Calculated properties

crystal & system & method & Mayer bond order of the extra carbon–aluminum bond connecting the two reactant fragments & Σq_Hirshfeld (atoms of reactant 1) [e] \\
\hline
product complex for the gas-phase ligand-exchange reaction In(CH3)3 + Al(C2H5)3 → In(C2H5)(CH3)2 + Al(C2H5)2(CH3) & spin multiplicity 1 & ωB97X-D3(BJ) & 0.69 & 0.05 \\